According to r2SCAN, Rh3PtZn4 [#123] has a PDOS(EF) of rhodium 4d orbitals per eV per atom of Rh of 0.63, a PDOS(EF) of platinum 5d orbitals per eV per atom of Pt of 0.17 and a PDOS(EF) of zinc 3d orbitals per eV per atom of Zn of 0.016.
According to r2SCAN, CuZn7 [#225] has a PDOS(EF) of copper 3d orbitals per eV per atom of Cu of 0.11 and a PDOS(EF) of zinc 3d orbitals per eV per atom of Zn of 0.011.
According to r2SCAN, CaLaAuSn [#216] has a PDOS(EF) of calcium 3d orbitals per eV per atom of Ca of 0.071, a PDOS(EF) of lanthanum 5d orbitals per eV per atom of La of 0.23, a PDOS(EF) of lanthanum 4f orbitals per eV per atom of La of 0.048, a PDOS(EF) of gold 5d orbitals per eV per atom of Au of 0.010, a PDOS(EF) of tin 5s orbitals per eV per atom of Sn of 0.004 and a PDOS(EF) of tin 5p orbitals per eV per atom of Sn of 0.10.
According to r2SCAN, Co3Pt7 [C2/m] has a PDOS(EF) of cobalt 3d orbitals per eV per atom of Co of 0.96 and a PDOS(EF) of platinum 5d orbitals per eV per atom of Pt of 0.67.